formula; symmetry; system; method; result
ZnCdMg2S4; No. 115; -; MACE-MPA-0 (machine-learned potential); V/N 23.1 A^3/atom
Zn4MgTe5; No. 119; -; LDA; m_e* 0.10 m₀
cubic Laves phase Co2La; -; -; PBEsol; V/N 15.1 A^3/atom
SnSi3; No. 44; +0.8% uniaxial strain along [001]; PBEsol; "strain energy 0.561 meV per atom; stress along the uniaxial loading direction (positive for tension) 0.974 GPa"
Ga4InP5; No. 119; -; HSE06; calculated VBM–CBM gap 2.22 eV
HgCdZn2S3Se; No. 38; +0.75% biaxial strain in the (100) plane; PET-OMat-S (machine-learned potential); V/N 24.3 A^3/atom
Mg2Zn2Se3Te; Pm; -; mBJ; m_e* 0.22 m₀
Ta3W2; No. 12; -; HSE06; V/N 17.0 A^3/atom